HSE06-D3(BJ)//r2SCAN+rVV10 predicts that tetrakis(dimethylamido)titanium adsorbed on a full inhibitor layer of acetic acid (bound by AcOH + OH* → C2H3O2* + H2O; 3.4 per nm²) on amorphous SiO₂ with 4.1 OH/nm² (1.45 nm² surface unit cell) (remark: not checked against measurements; one patch of a glass that a learned potential made; the slab has a lower form) has a molecular ΔE_ads (negative for binding) of -0.75 eV.
r2SCAN+rVV10 predicts that MoO2Cl2 adsorbed on a full inhibitor layer of trimethylamine (bound by NMe3 → C3H8N* + ½ H2; 3.3 per nm²), less one molecule per cell, on bare Mo(110) (1.54 nm² cell) (remark: not checked against measurements; a better pose may have been missed; its electronic state is in doubt) has a molecular ΔE_ads (negative for binding) of -4.56 eV.
r2SCAN+rVV10 predicts that Mo(CO)6 adsorbed on a full inhibitor layer of butyl(dimethylamino)dimethylsilane (bound by SiMe2(nBu)(NMe2) → SiC8H20N* + ½ H2; 2.0 per nm²) on pristine W(110) (1.48 nm² surface unit cell) (remark: not checked against measurements; it binds more strongly between the inhibitors) has a molecular ΔE_ads (negative for binding) of -0.57 eV.
optB88-vdW//r2SCAN+rVV10 predicts that HfCl4 adsorbed on a full inhibitor layer of hexafluoroacetylacetone (enol) (bound by Hhfac + NH2* → C5HO2F6* + NH3; 1.7 per nm²), less one molecule per cell, on a-Si₃N₄ with 4.3 NH₂/nm² and 4.3 NH/nm² (1.16 nm² surface unit cell) (remark: not checked against measurements; one patch of a glass that a learned potential made; the slab has a lower form) has a molecular ΔE_ads (negative for binding) of -1.82 eV.
r2SCAN+rVV10 predicts that tetrakis(dimethylamido)hafnium adsorbed on a full inhibitor layer of 2,2,6,6-tetramethyl-3,5-heptanedione (enol) (bound by Hthd → C11H19O2* + ½ H2; 1.3 per nm²), less one molecule per cell, on pristine Cu(111) (1.48 nm² surface unit cell) (remark: not checked against measurements) has a molecular ΔE_ads (negative for binding) of -1.92 eV.
r2SCAN+rVV10 predicts that MoCl5 adsorbed on clean, unfunctionalized surface of amorphous HfO₂ (1.19 nm² surface unit cell) (remark: one patch of a glass that a learned potential made) has a molecular ΔE_ads (negative for binding) of -3.35 eV.
r2SCAN+rVV10 predicts that HfCl4 adsorbed on a full inhibitor layer of trichloro(propyl)silane (bound by Si(nPr)Cl3 → SiC3H7Cl* + 2 Cl*; 1.3 per nm²) on pristine Ru(0001) (1.57 nm² surface unit cell) (remark: not checked against measurements; the inhibitors move aside, over an unknown barrier) has a molecular ΔE_ads (negative for binding) of -2.41 eV.
rev-vdW-DF2//r2SCAN+rVV10 predicts that Mo(CO)6 adsorbed on a full inhibitor layer of butylphosphonic acid (bound by BuPO3H2 + OH* → PC4H10O3* + H2O; 5.4 per nm²), less one molecule per cell, on amorphous Al₂O₃ with 7.2 OH/nm² (1.11 nm² surface unit cell) (remark: not checked against measurements; one patch of a glass that a learned potential made; the reference layer relaxed to a lower form; the slab has a lower form) has a molecular ΔE_ads (negative for binding) of -0.49 eV.
r2SCAN+rVV10 gives MoO2Cl2 adsorbed on a full inhibitor layer of trimethoxy(propyl)silane (bound by Si(nPr)(OMe)3 + H* → SiC5H13O2* + CH4O; 1.8 per nm²) on TiN(111) + 1 ML O (next-layer N sites) + 1/3 ML H (on O) (1.62 nm² surface unit cell) (remark: not checked against measurements; the adsorbed precursor is ionized, so this holds only at about one per cell) a molecular ΔE_ads (negative for binding) of -0.92 eV.